Computed values

Cd2InVAs4 [I-4] / HSE03 (remark: doubtful: the k-points may have missed a band edge, or a crossing of bands) / calculated direct band gap 0.847 eV
C2N2Se [Cmce] / r2SCAN+D3(BJ) / calculated direct band gap 3.967 eV
C4H6N2S2Ge [Pmmn] / HSE06+D3 / calculated direct band gap 4.646 eV
C28H30O2S2 [P-1] / DD-r2SCANH / calculated direct band gap 2.854 eV
CaTiN2 [P3m1] / TASK / calculated direct band gap 2.653 eV
KAgC2N2 [R-3m] / r2SCAN meta-GGA / calculated direct band gap 3.740 eV
PtSi2O4 [P21/c], -3% uniaxial strain along [100], other dimensions held / rev-vdW-DF2 / calculated direct band gap 0.983 eV
LuOBiS2 [P4/nmm] / HSE06+D3(BJ) / calculated direct band gap 1.164 eV
LaInHgTe3 [Cmcm] / HSE06 hybrid DFT / calculated direct band gap 1.566 eV
LiAgAl2Sn2Se8 [Imm2], ε_[001] = +0.5%, uniaxial / HSE12s / calculated direct band gap 0.895 eV / median of the energy distribution of optical transitions 5.352 eV
C6H9GaF3NO [P2_1/c] / DFT-LDA / calculated direct band gap 3.691 eV
In3Ga2AlP6 [Pm], pressurized to 3 GPa / HSE06@PBE / calculated direct band gap 2.083 eV
HfTi4S10 [P-3m1], under biaxial strain of +3% in the (0001) plane, other dimensions fixed / HSE06+D3(BJ) / calculated direct band gap 1.141 eV
CsPbI3 [Cmcm], -0.8% equibiaxial strain in (001) / DFT-LDA / calculated direct band gap 2.298 eV
C6H14Fe2N4O4Te2 [P-1] / HSE06+D3 / calculated direct band gap 2.276 eV / reciprocal of the direction-averaged inverse hole effective mass 1.794 m_e
CdZrO3 [Pnma], pressurized to 5 GPa / HSE06 hybrid DFT / calculated direct band gap 4.297 eV
RbK4CuSb2 [R-3m] / M06-HF / calculated direct band gap 5.476 eV
Ca2LaCuSe4 [Cmmm] / HSE06 hybrid DFT / calculated direct band gap 2.711 eV
MgCdTe2 [P-4m2] / Hartree-Fock / calculated direct band gap 7.930 eV
RbLiCuAs [P2_1/m], under biaxial strain of +3% in the (001) plane, other dimensions fixed / vdW-DF-cx / calculated direct band gap 0.952 eV
C26H34N4 [P-1] / PBEsol+D3(BJ) / calculated direct band gap 1.672 eV
CdMg7S6Se2 [P3m1] / HSE06 hybrid DFT / calculated direct band gap 3.403 eV
Zn4HgSeTe4 [P1], +1.6% equibiaxial strain in (001) / HSE06 hybrid DFT / calculated direct band gap 1.444 eV / E(ε) − E(0) 3.228 meV atom⁻¹ / average in-plane stress (tensile positive) 1.196 GPa
Sr2PbO2S2 [C2/m] / HSE12s / calculated direct band gap 2.429 eV
beta-acetonitrile (C2H3N), pressurized to 2 GPa / evGW0@r2SCAN / calculated direct band gap 10.84 eV
Hg3WN4 [I-42m], ε_[001] = -1%, uniaxial / r2SCAN meta-GGA (remark: doubtful: the gap is so narrow that the bands may be crossed or inverted) / calculated direct band gap 0.714 eV
C10H15N3O8 [P1] / r2SCAN+D3(BJ) / calculated direct band gap 4.714 eV
Cs2InBiI6 [Fm-3m] / LC-ωPBE (remark: doubtful: the run may have ended in a false, metastable or unconverged electronic or spin state) / calculated direct band gap 6.679 eV
Sr2Bi2O2Se3 [C2/m], +1.5% equibiaxial strain in (001) / HSE06 hybrid DFT / calculated direct band gap 1.754 eV / E(ε) − E(0) 3.320 meV atom⁻¹ / average in-plane stress (tensile positive) 1.257 GPa
SnPtS2Se2 [Pm] / HSE12s / calculated direct band gap 1.110 eV
Zn3P2O8 [P-1] / r2SCAN meta-GGA / calculated direct band gap 4.182 eV
ScGe2SbTe5 [P3m1], -2% equibiaxial strain in (0001) / evGW0@PBEsol / calculated direct band gap 0.595 eV